Formula, Case, Theory, Remark, Core-level Si 2p binding-energy shift (relative to the same atom without the defect) [eV]
SiO2 on (110) silicon, Si atom (bonded to 3 Si at 2.34 to 2.39 Å; 2.1 Å from the defect's centre; 6.7 Å into the Si from the interface) at a Si vacancy (charge -1; spin moment 1 μB; 6.7 Å into the Si from the interface) in a stack, HSE06 ΔSCF, atoms' shifts narrowly missed their lab check; one small model of the interface; the mean of any spin-split line; the frozen core made Si's shifts 12% too large in test molecules; not converged with the cell's size, -1.17